## intermetallic HfPt12In3 (space group P4/mmm, no. 123)
r2SCAN results
electrons per atom (filled shells, Hf 5d): 2.9
band centre from the Fermi level (filled shells, Hf 5d): -3.76 eV
electrons per atom (filled shells, Pt 5d): 9.0
band centre from the Fermi level (filled shells, Pt 5d): -3.24 eV
electrons per atom (filled shells, In 5s): 1.2
band centre from the Fermi level (filled shells, In 5s): -6.29 eV

## LiMgPtGe (space group F-43m)
r2SCAN results
theoretical band gap with spin-orbit coupling: 0.00 eV